Computed values

SrSnZnSb2 (Cmc21) | MACE-MPA-0 (machine-learned potential) | mean atomic volume 29.9 Å3/atom
InCrO2 (R-3m) | DFT-r2SCAN | density of states within about 0.4 eV of the Fermi energy 0.130 states/eV per atom | spin polarization around the Fermi energy 64.35 % | maximum local spin moment 2.875 μB
MoB3 (R-3m) | r²SCAN+D3(BJ) | density of states within about 0.4 eV of the Fermi energy 0.110 states/eV per atom
MnFe2Ni3 (C2/m), (100) surface, 14.9 Å film | DFT-PBEsol (remark: doubtful) | density of states within about 0.2 eV of the Fermi energy 1.361 states/eV per atom | spin polarization around the Fermi energy -29.03 % | maximum local spin moment 2.774 μB
CaIrSn3 (I4mm), (1 0 0)-oriented surface, 9.5 Å thick layer | DFT (LDA) (remark: doubtful: it includes the strain energy of another functional's geometry) | surface formation energy 0.84 J/m2
CaMgSe2 (Amm2) | DFT-r2SCAN | electron effective mass m* 0.27 m₀
PbSnSSe (P21/m), (010) surface, 4.2 Å film | DFT-HSE06 | surface formation energy 0.12 J/m2
CsCdBrCl2 (P4/mmm) | LAK | m_h* (harmonic average over directions) 0.620 m₀
CaS2C2O6F6 (R-3), atomically thin sheet, layer count 2 | SevenNet-0+D3(BJ) (machine-learned potential) | cleaving energy 0.14 J/m2
PdNiAuIn (Pmmm), neutral Au vacancy, 32-atom cell, from the pure elements | MS1 (remark: doubtful: it includes the strain energy of another functional's geometry) | formation enthalpy 1.69 eV
MgAlFe2Ni4C2 (I4/mmm) | DFT-HSE06 | calculated VBM–CBM gap 0.00 eV
ferroelectric LN (R3c), Hf substituting for Li, 1 of 8 replaced | DFT-PBEsol (remark: doubtful: the cell isn't fully relaxed) | total spin moment m_s of the cell 0.249 μB | maximum local spin moment 0.021 μB